Calculated properties

LaYSbO2 (I4mm); MACE-MPA-0 (machine-learned potential); bulk modulus: 75 GPa